V3W (P4/mmm), neutral W vacancy, 32-atom cell, W-rich by MACE-MPA-0 (machine-learned potential) → E_f 3.27 eV
Al5As3BN3 (P3m1) by GGA-PBEsol → electronic density of states near the Fermi level (within about 0.4 eV) 0.147 states/eV per atom